Simulation summary

Q: What does LDA give for Rb2VI5Br (I4mm, tetragonal)?
A: The net spin moment is 0.11 μB/atom.

Task: estimate the LDA result for TiSeS4 (P2/m, monoclinic) (-3.6% biaxial strain in the (100) plane, other dimensions held) (remark: doubtful: it relaxed to a cell whose proportions differ from the given one's by over 8%).
Answer: strain energy per atom 31.18 meV per atom and average of the two in-plane principal stresses (tension taken as positive) -7.957 GPa